DFT results

Co2Ni3Si10 (I4/mmm) by PBEsol → E_f -0.5 eV per atom
IrRhNi₂Al₄ (R3̄m) by PBEsol → E_f -0.8 eV per atom
PtAg3 (P-6m2) by LDA (remark: doubtful: it includes the strain energy of another functional's geometry) → E_f 0.0 eV per atom
GaAl3As2P2 (Pm) by PBEsol → E_f -0.5 eV per atom
HfTa₂Te₆ (C2/m) by PET-OMat-S (machine-learned potential) (remark: doubtful: it includes the strain energy of another functional's geometry) → E_f -0.5 eV per atom
Sc6Cu5Zn (Cmmm) by HSE06 (remark: doubtful: it includes the strain energy of another functional's geometry) → E_f -0.3 eV per atom
magnesium boronitride (P4/mmm) by PET-OMat-S (machine-learned potential) → E_f -0.9 eV per atom
Ag₂CrBr₆ (R3̄) by r²SCAN+rVV10 → E_f -0.9 eV per atom
Zr₄I₄Br₃Cl (P1) by rVV10 → E_f -1.4 eV per atom
La₂Zn₃Al₆ (P6̄2m) by mBEEF (remark: doubtful: it includes the strain energy of another functional's geometry) → E_f -0.4 eV per atom
LaTlSSe (R3m) by r²SCAN+SOC (remark: doubtful: it includes the strain energy of another functional's geometry) → E_f -1.7 eV per atom
Ba2HgAs2 (Cmc21) by PBEsol → E_f -0.9 eV per atom